Computed values

Crystal  Case  Functional  Remark  Result
a-HfO₂ with 6.7 F/nm²  reaction [C4H9S]* + MoCl5 → Cl* + [C4H9S]MoCl4 at a full inhibitor layer of butanethiol (bound by BuSH + F* → C4H9S* + HF; 4.2 per nm²), less one molecule per cell,, 10 Pa gas pressure, 1.19 nm² cell  transition-state theory on HSE06-D3(BJ)//r²SCAN+rVV10  not checked against measurements; one patch of a glass that a learned potential made; the slab has a lower form; with estimated vibrations  common logarithm of k_des in s⁻¹ for the volatile product at 400 °C 10.5
clean TiN(100)  reaction C2H5S* → C2H4 + S* + H* at a full inhibitor layer of ethanethiol (bound by EtSH → C2H5S* + ½ H2; 5.0 per nm²), 1.78 nm² supercell  transition-state theory on optB88-vdW//r²SCAN+rVV10  r2SCAN+rVV10 missed its lab check on layers' densities and losses; with estimated vibrations  log10 of the first-order rate constant of the forward reaction in s⁻¹ at 250 °C -8.0